First-principles data

crystal; symmetry; case; method; remark; equilibrium activation energy Q for diffusion via Hf vacancies in the Hf-rich limit, measured from its lowest-energy site [eV]; equilibrium activation energy Q for diffusion via C vacancies in the Hf-rich limit, measured from its lowest-energy site [eV]; equilibrium activation energy Q for diffusion via Hf vacancies in the C-rich limit, measured from its lowest-energy site [eV]; equilibrium activation energy Q for diffusion via C vacancies in the C-rich limit, measured from its lowest-energy site [eV]
HfC; Fm-3m, cubic; Ir dissolved, rich limits set by the pure elements or spontaneous vacancies, ignoring other compounds; optB86b-vdW on r2SCAN geometries; the same calculation in r2SCAN missed its lab check; 12.53; 3.25; 11.11; 7.50